Task: estimate the HSE06 ΔSCF on r2SCAN geometries result for a nearest-neighbor F(i)–Ga(Si) pair in 4H-SiC (4H polytype, charge 0, on the Si site with 4 C at 1.89 to 1.90 Å, atom: Ga with 1 F at 1.83 Å, 3 C at 1.91 to 1.96 Å and 1 Si at 2.64 Å, part of the defect) (remark: such values missed their lab check, which had only other elements).
Answer: Ga 2p XPS chemical shift vs. Ga on the Si site (q = -1) 1.18 eV

Q: What does r2SCAN on HSE06 geometries give for W(Al) in 2H-AlN (charge 0, spin 3/2, about Cs symmetry, nucleus: Al with 4 N at 1.87 to 1.90 Å, 3.1 Å from the atom with the most spin, mean of 2 alike) (remark: the ground state is unsure)?
A: The quadrupole coupling constant CQ(²⁷Al) is 3.52 MHz and the atomic spin population (Voronoi partitioning) is 0.010 electrons.

Task: estimate the r2SCAN on r2SCAN+rVV10 geometries result for a Si atom (in SiH2; bonded to 2 H, and to 4 Cu of the surface) of reacted SiH2I2 (split into SiH2 (on Cu) and 2 × I (on Cu)) on bare Cu(100) surface (at a coverage of 0.99/nm²) (remark: other products may be lower).
Answer: Q_Bader of Si (ground state) 1.23 e, q_Bader(Si) with the core hole (hole charge included) 0.25 e and adsorbate Bader electron gain in the core-hole state (overstates charge transfer) 1.37

Task: estimate the DFT-PBEsol result for the band of the symmetric Ru-O stretch of O bonded to three Ru and Ti (the lower in wavenumber of 2 such; one mode per cell) at the reacting site after the step TiCl4 → TiCl3* + Cl* on Ru(0001) with 0.25 ML of O in hcp hollows, (2×2) (cell area 1.0 nm²) (remark: such values missed their lab check in r2SCAN+rVV10; the product may have lower forms).
Answer: harmonic wavenumber 355 cm⁻¹

Task: estimate the r2SCAN ΔSCF on r2SCAN+rVV10 geometries result for a surface Hf atom (bonded to 5 O and H, and to C of the adsorbate; 0.8 Å below the adsorbate-free surface's top heavy atom) beside intact adsorbed GaEt3 on clean monoclinic HfO2(001) slab (at a coverage of 0.95/nm²) (remark: its lab check passed, but had no case like this; the surface is metastable, as it has a lower form; less sure for a transition metal in a compound).
Answer: hafnium 4f7/2 core-electron binding energy shift (ΔCEBE) from the same level in the substrate 0.04 eV, initial-state contribution to the Hf 4f7/2 core-level shift relative to the substrate peak 0.10 eV and Hf 4f7/2 core-level shift from the substrate line (final-state part only) -0.06 eV

Task: estimate the DFT-r2SCAN result for InGaZnO4 (R3m) with [Ge_Zn] = 4.9×10²⁰ cm⁻³ (4% of all Zn sites) (crystalline, separate Ga and Zn layers, periodic dopants (q = 0), undoped r2SCAN cell, w/o SOC) (remark: not checked against measurements).
Answer: EF − EC (rigid-band approximation, undoped host at the same electron concentration) 1.135 eV and DOS at the Fermi level in the rigid-band approximation (undoped host, same electron density) 1.7e+21 per eV per cm³

Task: estimate the harmonic transition-state theory on RPBE//rev-vdW-DF2 result for the reaction Ti(N(CH3)2)2Cl2* + H* → Ti(N(CH3)2)2Cl* + HCl* on Si-terminated C49-TiSi2(021) (axes a < c < b).
Answer: log10 of the forward rate constant in s⁻¹ at 200 °C, per site at unit coverages -2.8, log10 of the forward rate constant in s⁻¹ at 300 °C, per site at unit coverages -0.1, log10 of the forward rate constant in s⁻¹ at 400 °C, per site at unit coverages 1.8 and log10 of the site-normalized backward rate constant in s⁻¹ at unit coverages, 300 °C 7.1

Task: estimate the DFT-r2SCAN result for an O atom (bonded to 4 Zn; 3.10 Å from the defect) at an O vacancy (charge 0; the missing O was bonded to 4 Zn; nearest metals Zn at 1.6 Å, Zn at 1.7 Å, Zn at 1.8 Å, Zn at 2.5 Å and In at 3.0 Å) in a-In-Zn-O (cation ratio In:Zn = 1:5) (remark: not checked against measurements; a learned potential made the glass; it may ionize in a larger cell; with the core hole its sign may differ).
Answer: initial-state ΔBE(O 1s) vs. the O mean in the defect-free film 0.22 eV and O 1s binding energy shift in the initial-state approximation, relative to the same atom without the defect -0.06 eV